First-principles data

Q: What does harmonic transition-state theory on r2SCAN+rVV10//rev-vdW-DF2 give for the dissociation of adsorbed Al(CH3)Br into adsorbed Al(CH3) and Br on Mo(110) (remark: the same calculation in rev-vdW-DF2 missed its lab check on barriers; a bond is so stretched that an adsorbate may be little more than its pieces)?
A: The log10 of the forward rate constant in s⁻¹ (200 °C) is 12.2, the log10 of the forward rate constant in s⁻¹ (300 °C) is 12.2 and the log10 of the forward rate constant in s⁻¹ (400 °C) is 12.2.

Task: estimate the harmonic transition-state theory on rev-vdW-DF2 result for the reaction CH2NCH2* → CH2NCH* + H* on Ni-terminated δ-Ni2Si(100) (axes b < a < c) (remark: this method missed its lab check on barriers).
Answer: log10 of the forward rate constant in s⁻¹ (200 °C) 5.7, log10 of the forward rate constant in s⁻¹ (300 °C) 7.0, log10 of the forward rate constant in s⁻¹ (400 °C) 8.0 and log10 of the backward rate constant in s⁻¹ (300 °C, per site at unit coverages) 8.6

Q: What does harmonic transition-state theory on RPBE//rev-vdW-DF2 give for *Al(CH3)3Cl + *Ir(CO)3 → *Ir(CH3)(CO)3 + *Al(CH3)2Cl on the mixed Al/Ir-terminated IrAl(110) surface (remark: only an estimate, as no saddle converged)?
A: The log10 of the forward rate constant in s⁻¹ (200 °C, per site at unit coverages) is -3.5, the log10 of the forward rate constant in s⁻¹ (300 °C, per site at unit coverages) is -0.9, the log10 of the forward rate constant in s⁻¹ (400 °C, per site at unit coverages) is 0.9 and the log10 of the backward rate constant in s⁻¹ (300 °C, per site at unit coverages) is -8.8.

Task: estimate the harmonic transition-state theory on rev-vdW-DF2 result for the reaction Ni(CH2CHCH2)(Cp)* → Ni(CH2CHCH2)* + (Cp)* on Ni/Si-terminated NiSi(010) (axes b < a < c) (remark: this method missed its lab check on barriers; the path may rise further; only an estimate, as no saddle converged).
Answer: log10 of the forward rate constant in s⁻¹ (200 °C) 11.5, log10 of the forward rate constant in s⁻¹ (300 °C) 11.6, log10 of the forward rate constant in s⁻¹ (400 °C) 11.8, log10 of the backward rate constant in s⁻¹ (300 °C, per site at unit coverages) -6.8 and log10 of the reaction probability per collision from the gas (300 °C) 0.0

Task: estimate the harmonic transition-state theory on r2SCAN+rVV10//rev-vdW-DF2 result for the reaction Ru(MeCp)2* + O* → Ru(cyclo[C(CH2)CHCHCHCH])(MeCp)* + OH* on Ru(0001) (remark: the same calculation in rev-vdW-DF2 missed its lab check on barriers).
Answer: log10 of the forward rate constant in s⁻¹ (200 °C, per site at unit coverages) -2.1, log10 of the forward rate constant in s⁻¹ (300 °C, per site at unit coverages) 0.6, log10 of the forward rate constant in s⁻¹ (400 °C, per site at unit coverages) 2.5 and log10 of the backward rate constant in s⁻¹ (300 °C, per site at unit coverages) -11.2

Q: What does harmonic transition-state theory on r2SCAN+rVV10//rev-vdW-DF2 give for the surface reaction Al(N(CH3)2)3F(ads) → Al(N(CH3)2)3(ads) + F(ads) on Al3Ta(110) with Al termination (remark: the same calculation in rev-vdW-DF2 missed its lab check on barriers)?
A: The log10 of the forward rate constant in s⁻¹ (200 °C) is 8.3, the log10 of the forward rate constant in s⁻¹ (300 °C) is 9.3, the log10 of the forward rate constant in s⁻¹ (400 °C) is 10.1 and the log10 of the backward rate constant in s⁻¹ (300 °C, per site at unit coverages) is 7.0.

Q: What does harmonic transition-state theory on rev-vdW-DF2 give for AlCl2F* → AlClF* + Cl* on Al/Co-terminated CoAl(110) (remark: this method missed its lab check on barriers)?
A: The log10 of the forward rate constant in s⁻¹ (200 °C) is 12.0, the log10 of the forward rate constant in s⁻¹ (300 °C) is 12.1, the log10 of the forward rate constant in s⁻¹ (400 °C) is 12.2, the log10 of the backward rate constant in s⁻¹ (300 °C, per site at unit coverages) is 9.3 and the log10 of the reaction probability per collision from the gas (300 °C) is 0.0.

Q: What does harmonic transition-state theory on RPBE//rev-vdW-DF2 give for the reaction cyclo[CH2CH2CH2CHCH2CH2CHCH]* → cod* + H* on Al-terminated θ-CuAl2(001) (cod: 1,5-cyclooctadiene) (remark: the surface itself rearranges)?
A: The log10 of the forward rate constant in s⁻¹ (200 °C) is 0.2, the log10 of the forward rate constant in s⁻¹ (300 °C) is 2.4, the log10 of the forward rate constant in s⁻¹ (400 °C) is 4.0 and the log10 of the backward rate constant in s⁻¹ (300 °C, per site at unit coverages) is 2.0.

Task: estimate the harmonic transition-state theory on rev-vdW-DF2 result for the reaction Ta(N(CH3)2)* → Ta* + N(CH3)2* on Si-terminated TaSi2(10-12) (remark: this method missed its lab check on barriers; the surface itself rearranges).
Answer: log10 of the forward rate constant in s⁻¹ (200 °C) -1.5, log10 of the forward rate constant in s⁻¹ (300 °C) 0.8, log10 of the forward rate constant in s⁻¹ (400 °C) 2.4 and log10 of the backward rate constant in s⁻¹ (300 °C, per site at unit coverages) 8.5

Task: estimate the harmonic transition-state theory on optB88-vdW//rev-vdW-DF2 result for the H dissociation step SiH2OC(CH3)(CHC(CH3)(O))(ad) → SiHOC(CH3)(CHC(CH3)(O))(ad) + H(ad) on the Si-terminated IrSi(011) slab (bulk cell with b < a < c) (remark: the same calculation in rev-vdW-DF2 missed its lab check on barriers).
Answer: log10 of the forward rate constant in s⁻¹ (200 °C) 11.8, log10 of the forward rate constant in s⁻¹ (300 °C) 12.0, log10 of the forward rate constant in s⁻¹ (400 °C) 12.2 and log10 of the backward rate constant in s⁻¹ (300 °C, per site at unit coverages) 10.4

Q: What does harmonic transition-state theory on rev-vdW-DF2 give for H2* → 2 H* on Ir(211) (remark: this method missed its lab check on barriers; it probably has a faster way to split; the saddle is mainly another motion than the bond's breaking)?
A: The log10 of the forward rate constant in s⁻¹ (200 °C) is 10.3, the log10 of the forward rate constant in s⁻¹ (300 °C) is 10.5, the log10 of the forward rate constant in s⁻¹ (400 °C) is 10.6, the log10 of the backward rate constant in s⁻¹ (300 °C, per site at unit coverages) is 0.6 and the log10 of the reaction probability per collision from the gas (300 °C) is -1.1.

Q: What does harmonic transition-state theory on RPBE//rev-vdW-DF2 give for the reaction SiF4* → SiF3* + F* on W(110) (remark: DFT didn't follow the whole path; the reactant is unbound in this method, so this means little)?
A: The log10 of the forward rate constant in s⁻¹ (200 °C) is 6.0, the log10 of the forward rate constant in s⁻¹ (300 °C) is 7.0 and the log10 of the forward rate constant in s⁻¹ (400 °C) is 7.7.

Task: estimate the harmonic transition-state theory on optB88-vdW//rev-vdW-DF2 result for the reaction cyclo[CH(SiCl2)CHCHCHCH]* → cyclo[CH(SiCl)CHCHCHCH]* + Cl* on Si-terminated ZrSi2(021) (axes c < a < b) (remark: the same calculation in rev-vdW-DF2 missed its lab check on barriers).
Answer: log10 of the forward rate constant in s⁻¹ (200 °C) 7.1, log10 of the forward rate constant in s⁻¹ (300 °C) 8.3, log10 of the forward rate constant in s⁻¹ (400 °C) 9.2 and log10 of the backward rate constant in s⁻¹ (300 °C, per site at unit coverages) 4.1

Q: What does harmonic transition-state theory on RPBE//rev-vdW-DF2 give for the reaction MoBr4* + Si* → MoBr3* + SiBr* on Si-terminated tetragonal MoSi2(112) (remark: a lower path, on which other bonds change too, may exist)?
A: The log10 of the forward rate constant in s⁻¹ (200 °C, per site at unit coverages) is 1.6, the log10 of the forward rate constant in s⁻¹ (300 °C, per site at unit coverages) is 3.5 and the log10 of the forward rate constant in s⁻¹ (400 °C, per site at unit coverages) is 4.8.

Q: What does harmonic transition-state theory on r2SCAN+rVV10//rev-vdW-DF2 give for the reaction Ru(acac)3* → Ru(acac)2* + acac* on Ru/Si-terminated CsCl-type RuSi(110) (acac: acetylacetonate) (remark: the same calculation in rev-vdW-DF2 missed its lab check on barriers; DFT didn't follow the whole path)?
A: The log10 of the forward rate constant in s⁻¹ (200 °C) is 9.8, the log10 of the forward rate constant in s⁻¹ (300 °C) is 10.5, the log10 of the forward rate constant in s⁻¹ (400 °C) is 11.0, the log10 of the backward rate constant in s⁻¹ (300 °C, per site at unit coverages) is -4.1 and the log10 of the reaction probability per collision from the gas (300 °C) is -0.6.

Q: What does harmonic transition-state theory on r2SCAN+rVV10//rev-vdW-DF2 give for the reaction CH3NH* → CH3* + NH* on Hf/N-terminated HfN(100) (remark: the same calculation in rev-vdW-DF2 missed its lab check on barriers; the program warned about an electronic state)?
A: The log10 of the forward rate constant in s⁻¹ (200 °C) is -7.8, the log10 of the forward rate constant in s⁻¹ (300 °C) is -4.0, the log10 of the forward rate constant in s⁻¹ (400 °C) is -1.3 and the log10 of the backward rate constant in s⁻¹ (300 °C, per site at unit coverages) is -9.8.